{"compound": "hafnium substituting for indium near the interface of amorphous HfO2 on amorphous In2O3", "system": "at a depth of 3.0 Å in amorphous In2O3 from interface 1", "method": "r2SCAN meta-GGA", "remark": "one site in one model; one charge is only metastable; the glass itself may hold the carrier; the same calculation in HSE06 missed its lab check", "(+2/+1) charge transition level above the VBM of amorphous In2O3 [eV]": -0.23}